Compound  Symmetry  System  Theory  Conduction band minimum below the vacuum level [eV]
(110)-oriented Bi3 In1 S6 surface  Cmc2_1, orthorhombic  outermost layer S, subsurface Bi, from the bulk band edges  DFT-HSE06  4.23